Relaxed structures from a DFT study of the aqueous oxidation of the Si-Si bond of SiH(OH)2-SiH3 (a cluster model of silicon) by ClO⁻; 3 further explicit waters

They can include metastable forms and fragments. Learned potentials proposed many of the starting structures.

The reactants' complex (1 Cl, 12 H, 6 O and 2 Si atoms, charge -1, singlet), relaxed in B3LYP-D4 in a continuum of water:
21
pbc="F F F"
O 1.722 0.589 0.988
Si 2.047 0.001 -0.511
O 1.512 -1.542 -0.744
Si 1.179 1.436 -2.17
O -0.777 0.852 1.545
Cl -1.146 2.113 2.62
O -2.439 0.35 -0.444
O -1.014 -1.632 2.435
O -1.082 -2.08 -0.322
H 0.747 0.754 1.232
H 3.525 -0.079 -0.619
H 0.536 -1.732 -0.643
H -0.307 1.503 -2.139
H 1.695 2.823 -1.994
H 1.578 0.978 -3.53
H -1.846 0.649 0.306
H -2.183 0.9 -1.2
H -0.168 -1.875 2.839
H -0.921 -0.661 2.204
H -1.058 -2.087 0.664
H -1.601 -1.264 -0.518

The products' complex (1 Cl, 12 H, 6 O and 2 Si atoms, charge -1, singlet), relaxed in B3LYP-D4 in a continuum of water:
21
pbc="F F F"
O -1.549 -1.277 -1.378
Si -0.566 -0.276 -2.214
O 0.888 -0.937 -2.569
Si -0.897 2.301 -0.403
O -0.315 1.109 -1.372
Cl 2.498 -1.941 -0.138
O -0.485 -0.228 2.672
O -0.504 -2.306 0.851
O 1.935 0.576 1.655
H -1.208 -1.677 -0.525
H -1.225 0.029 -3.493
H 1.455 -1.255 -1.819
H -1.626 3.302 -1.219
H 0.252 2.951 0.269
H -1.815 1.739 0.618
H -1.177 0.418 2.46
H 0.352 0.167 2.323
H 0.447 -2.309 0.6
H -0.565 -1.595 1.535
H 2.153 -0.165 1.04
H 1.953 1.374 1.106

An intermediate (1 Cl, 12 H, 6 O and 2 Si atoms, charge -1, singlet), relaxed in B3LYP-D4 in a continuum of water:
21
pbc="F F F"
O -1.127 -0.381 -1.327
Si 0.248 0.174 -0.38
O -0.273 -0.594 1.044
Si -0.293 2.47 -0.702
O 1.727 0.959 0.459
Cl 3.054 -0.079 0.919
O -0.546 -3.379 0.761
O -1.254 -3.006 -1.951
O 1.289 2.195 2.915
H -1.999 -0.088 -1.021
H 1.166 -0.617 -1.241
H 0.668 2.926 2.776
H 0.222 2.91 -2.033
H -1.776 2.643 -0.75
H 0.218 3.45 0.296
H -0.444 -2.42 0.943
H -0.775 -3.397 -0.194
H 0.231 -0.359 1.837
H -1.202 -2.027 -1.781
H -0.547 -3.187 -2.589
H 1.413 1.808 2.019
